Task: estimate the r²SCAN+rVV10//rev-vdW-DF2 result for the surface reaction BH2OC(CF3)(CHC(CF3)(O))(ads) → hfac(ads) + BH2(ads) on Rh(111) (hfac: hexafluoroacetylacetonate) (remark: the same calculation in rev-vdW-DF2 missed its lab check; the barrier may be far too high, as the path may not begin at the reactant's lowest pose; the slab's lower magnetic state isn't used).
Answer: transition-state level on the energy profile, with the gas-phase reactant as zero -2.43 eV

Q: What does RPBE//rev-vdW-DF2 give for the reaction Al(iPr-amd)(CH3)2* → Al(CH3)2* + iPr-amd* on Al-terminated θ-CuAl2(001) (iPr-amd: N,N'-diisopropylacetamidinate) (remark: the top lies below the separated reactants or products)?
A: The transition-state level on the energy profile, with the gas-phase reactant as zero is 1.11 eV.

Q: What does optB88-vdW//rev-vdW-DF2 give for the reaction HCOOH* → COOH* + H* on Mo(110) precovered with 2.3 (Cp) per nm² (1.75 nm² cell) (remark: the same calculation in rev-vdW-DF2 missed its lab check on clean surfaces' barriers; any barrier to entering the layer is left out)?
A: The transition-state level on the energy profile, with the gas-phase reactant as zero is -1.30 eV.

Q: What does optB88-vdW//rev-vdW-DF2 give for the reaction Ru(EtCp)2* → Ru(cyclo[C(CHCH3)CHCHCHCH])(EtCp)* + H* on Ru(0001) precovered with 7.5 O per nm² (supercell area of 1.59 nm²) (remark: the same calculation in rev-vdW-DF2 missed its lab check on clean surfaces' barriers; the barrier may be too high, as the path starts above the reactants' lowest state; any barrier to entering the layer is left out)?
A: The transition-state level on the energy profile, with the gas-phase reactant as zero is -0.52 eV.

Task: estimate the rev-vdW-DF2 result for scission of surface-bound AlH(CH3)Cl into surface-bound AlHCl and CH3 on the Al/Ir termination of IrAl(110) (remark: this method missed its lab check).
Answer: transition-state level on the energy profile, with the gas-phase reactant as zero -2.25 eV

Q: What does rev-vdW-DF2 give for the dissociation of TiF4* into TiF3* and F* on the Si-terminated C54 TiSi2(111) surface precovered with 17.6 Ti atoms/nm² (supercell area of 1.36 nm²) (remark: this method missed its lab check on clean surfaces' barriers; the saddle has no imaginary mode on a rigid slab)?
A: The transition-state level on the energy profile, with the gas-phase reactant as zero is -4.46 eV.

Task: estimate the RPBE//rev-vdW-DF2 result for the reaction Ir(cod)(Cp)* → Ir(cod)* + (Cp)* on Ir(111) (cod: 1,5-cyclooctadiene) (remark: the saddle is mainly another motion than the bond's breaking).
Answer: transition-state level on the energy profile, with the gas-phase reactant as zero 1.75 eV

Q: What does RPBE//rev-vdW-DF2 give for SiF2(CH3)2(a) → SiF2CH3(a) + CH3(a) on the tungsten (110) surface (remark: the saddle is mainly another motion than the bond's breaking)?
A: The transition-state level on the energy profile, with the gas-phase reactant as zero is 1.35 eV.